LDA gives Al2 C1 N1 Ti4 [P-3m1, No. 164] a DOS(E_F) of 0.498 states/eV per atom.